rev-vdW-DF2 gives Mo3VTe8 (Imm2) a calculated E_g of 0.00 eV.
r2SCAN gives Ag3Sn2Sb (P4/mmm) a density ρ of 8.580 g/cm^3, an average nearest-neighbor distance of 3.117 Å, an a-axis length of 3.188 Å, a unit-cell edge length c of 13.00 Å and an avg. NN distance at the Ag site (12 neighbors) of 3.147 Å.
HSE06 gives Ba2CdF6 (I4/mmm) (with the lattice vectors of Ba2CoF6) a calculated E_g of 5.93 eV.
MEAM (force field) gives Pt2Al3 (P-3m1) (uniaxial [0001] strain of -2.4%) a min. optical phonon freq. at Γ (imag. as negative) of 143.5 1/cm.
r2SCAN gives WMo2 (P-1) (at 15 gigapascals) a DOS within ~0.2 eV of E_F of 0.505 states/eV per atom.
WC predicts that CoCuAl2 (I4/mmm) (+1% uniaxial strain along [110]) has a DOS within ~0.2 eV of E_F of 0.480 states/eV per atom.
vdW-DF2 predicts that IrSn4 (Ccce) (uniaxial [001] strain of +2%) (remark: doubtful) has a DOS within ~0.2 eV of E_F of 0.425 states/eV per atom.
LAK predicts that In2ScB2N5 (Cm) has a calculated E_g of 1.91 eV.
r2SCAN+D3(BJ) gives Pt2Se3 (R-3m) a volume of 20.1 Å^3/atom.
r2SCAN predicts that HfZrTa6Ge4 (Amm2) has a volume of 17.7 Å^3/atom.
r2SCAN+rVV10 predicts that In2B3N3P2 (R3m) has a DOS within ~0.2 eV of E_F of 0.154 states/eV per atom.
LDA gives AlPSnS (P3m1) a C33 of 30.44 GPa, a C44 of 19.82 GPa and a Poisson's ratio (Voigt–Reuss–Hill average) of 0.237.